First-principles data

| Compound | Space group | Theory | Incompressibility [GPa] |
|---|---|---|---|
| tetragonal MgZnTe2 | P-4m2 | r2SCAN+rVV10 | 45 |
| triclinic Ca16Cr15TaO48 | P-1 | r2SCAN+U | 192 |
| hexagonal LaMg2ZnP3 | P63/mmc | DFT (r2SCAN) | 68 |
| orthorhombic Sr2Si | - | DFT (r2SCAN) | 31 |
| monoclinic Zr7N8 | C2/m | r2SCAN+rVV10 | 241 |
| tetragonal SrTiN2 | P4/nmm | DFT (r2SCAN) | 131 |
| monoclinic TaVC | P21/m | DFT (r2SCAN) | 243 |
| hexagonal DyRh3Si2 | P6/mmm | DFT (r2SCAN) | 193 |